Calculated properties

When hydrolytic cleavage of the aluminum–oxygen bond of the Al2O3 model compound AlF2(H2O)-OAl(OH)2(H2O) by H2O in an aqueous medium (3 further explicit waters, in pure water, hydrolysis) is calculated with LC-ωPBE-D3(BJ)/SMD//B3LYP-D4 (remark: this method missed its lab check; includes the metal's uptake of water; the metal may hold too few waters; forms with a further bridge, which can be much lower, were left out), the ΔG(separated reactants → product complex) at 25 °C is -25.5 kJ mol⁻¹.
We ran PBE0-D3(BJ)/SMD//B3LYP-D4 on the reaction in which OH⁻, accompanied by N(CH3)4⁺, splits the Si–N bond of the silicon nitride model fragment Si(NH2)(OH)2-NH2 in an aqueous medium (3 further explicit waters, etchant at 1 mol/L, its parts already together, associative path) (remark: this method missed its lab check) and found that its ΔG(separated reactants → product complex) at 25 °C is -58.5 kJ mol⁻¹.
We ran LC-ωPBE-D3(BJ)/SMD//B3LYP-D4 on the aqueous cleavage of the Si-B bond of Si(OH)3-BH3⁻ (a cluster model of boron-doped silicon) by F⁻ (3 further explicit waters, etchant at 1 mol/L, dissociative path) (remark: this method missed its lab check; continuum solvation is poor at so high a charge) and found that its ΔG(separated reactants → product complex) at 25 °C is -55.3 kJ mol⁻¹.
When B–O bond scission via acidic hydrolysis with H3O⁺(aq) in the BF2–OSi(OH)3 cluster model of borosilicate glass (3 further explicit waters, etchant at 1 mol/L, associative path) is calculated with r²SCAN-D4/SMD//B3LYP-D4 (remark: this method missed its lab check), the ΔG(separated reactants → product complex) at 25 °C is 2.1 kJ mol⁻¹.